{"formula": "step in which adsorbed CHCHC(CHC)CHCH and adsorbed O react to give adsorbed CHCHC(CHC)CHC and adsorbed OH on Co(0001)", "xc": "rev-vdW-DF2", "remark": "not checked against measurements", "reaction energy (each species adsorbed separately) [eV]": 0.30}
{"formula": "BPSG with an atomic ratio B:P:Si = 3:2:14 (modeled as Si₂₈B₆P₄O₇₅)", "case": "reaction Si-O + HF → Si-F + H-O of one molecule with one Si-O bond, one bond chosen as representative, 1.62 Å long, coordination 4 O at the attacked Si and 2 Si at the leaving O, angle at that O 143°", "xc": "r2SCAN+rVV10", "remark": "this method missed its lab check on reaction energies; the glass is a bond-switching model", "free energy of reaction (each gas at 1 bar, 25 °C) [eV]": 0.42, "free energy of reaction (each gas at 1 bar, 400 °C) [eV]": 0.97, "free energy of reaction (each gas at 1 bar, 900 °C) [eV]": 1.68}
{"formula": "reduced-density amorphous InGaZnO₄ (ρ = 5.53 g cm⁻³)", "case": "O atom (bonded to 4 In; 3.24 Å from the defect) at an O vacancy holding one H (charge +1; as H on metal; the missing O was bonded to 2 In and 1 Zn; nearest metals In at 1.9 Å, In at 2.0 Å, In at 3.2 Å, Zn at 3.4 Å and In at 3.4 Å)", "xc": "LAK on r2SCAN geometries", "remark": "such values missed their lab check; a learned potential made the glass; includes a lasting rearrangement of the glass", "quadrupole coupling C_Q of ¹⁷O [MHz]": 2.03}
{"formula": "h-BN-like AlN with 41.7% Y substitution on the cation sublattice, layers constrained to be planar", "case": "no applied stress, one SQS realization with cell contents Al₂₈Y₂₀N₄₈", "xc": "DFT (PBEsol)", "remark": "not checked against measurements", "energy relative to the wurtzite phase [meV per formula unit]": 123.5}